First-principles data

compound, symmetry, case, theory, remark, result
amorphous HfO₂/amorphous InGaZnO₄ heterostructure, -, In atom (bonded to 4 O at 2.01 to 2.18 Å; 2.4 Å from the defect's centre; 1.5 Å into the amorphous InGaZnO4 from the interface) at an O vacancy with added F (charge +1; 2.6 Å into the amorphous InGaZnO4 from the interface) in a stack, HSE06 hybrid DFT, one small model of the interface; includes a wider rearrangement of the stack, intrinsic-atomic-orbital (IAO) charge of In (ground state) 1.17 e
"germanium-doped ZrO₂, antipolar orthorhombic phase (Pbca), dopant concentration 3.12% of cation sites", -, "cell and ions relaxed to zero stress, single Zr₃₁GeO₆₄ SQS cell", DFT-LDA, not checked against measurements, shortest edge of the pseudocubic cell 4.982 Å; middle edge of the pseudocubic cell 5.023 Å; longest edge of the pseudocubic cell 5.197 Å
product complex of the gas-phase ligand exchange Rh(cod)Cp + AlH3 → RhH(cod) + AlH2Cp, -, "singlet; cod: 1,5-cyclooctadiene", ωB97X-D3(BJ), -, Al-C distance (bond that the reaction forms) 2.10 Å; Al-C Mayer bond order (bond that the reaction forms) 1.36
an O vacancy in amorphous Ga2O3, -, 180-atom sample no. 6, HSE06 (relaxed in HSE06) + transition-state theory with r2SCAN prefactors, a learned potential made the glass; not checked against measurements; corrected for the glass's own relaxation, "log10 of the defect's diffusivity in cm²/s (charge +2, at 100 °C) -24.3; log10 of the defect's diffusivity in cm²/s (charge +2, at 200 °C) -19.4; log10 of the defect's diffusivity in cm²/s (charge +2, at 300 °C) -16.3; log10 of the defect's diffusivity in cm²/s (charge +2, at 400 °C) -14.1"
cubic BN (boron nitride), F4̄3m, "Cl(N) defect, +2 charge state, 1 × 10²⁰ defects per cm³, excluding phonon scattering by free carriers", r2SCAN + T-matrix and Boltzmann transport, this method missed its lab check on dopants that give free carriers, mean phonon-defect scattering rate from the mass change alone (3 THz) 0.069 ns⁻¹; mean phonon-defect scattering rate from the mass change alone (4 THz) 0.24 ns⁻¹; mean phonon-defect scattering rate from the mass change alone (6 THz) 1.5 ns⁻¹; mean phonon-defect scattering rate from the mass change alone (8 THz) 7.0 ns⁻¹; mean phonon-defect scattering rate from the mass change alone (12 THz) 99 ns⁻¹; mean phonon-defect scattering rate from the mass change alone (16 THz) 82 ns⁻¹
bilayer of H-WSTe (S-W-Te from the bottom) on WSe2 midway between AbA BcB and AbA CaC stacking, -, "stacking listed bottom to top, anions in uppercase, layers strained to a common in-plane lattice constant", RPA@PBEsol on r2SCAN+rVV10 geometries, "not checked against measurements; sensitive to the layer spacing, which this method didn't relax", energy relative to AbA BcB stacking 17.39 meV per unit cell
the reaction MoO2(CH3)Cl* + H* → MoO2Cl* + CH4* on Mo(321), -, -, rev-vdW-DF2, this method puts whole depositions too far uphill, reaction energy (each species adsorbed separately) 0.25 eV
amorphous oxide with a metal composition of In:Ga:Zn = 1:3:2, -, "O vacancy (charge +1; the missing O was bonded to 2 Ga and 1 Zn; nearest metals Ga at 1.7 Å, Ga at 1.8 Å, Zn at 2.0 Å, Ga at 2.7 Å and Zn at 3.4 Å)", LAK on r2SCAN geometries, not checked against measurements; a learned potential made the glass; this form is never the stable one in HSE06, "standard deviation of the whole ESR pattern from In, Ga and H hyperfine splittings 66.9 mT; standard deviation of the whole ESR pattern from In, Ga and H hyperfine splittings (without the nucleus that adds most) 7.2 mT; participation ratio of the spin (as a share of a cell of about 170 atoms) 0.047"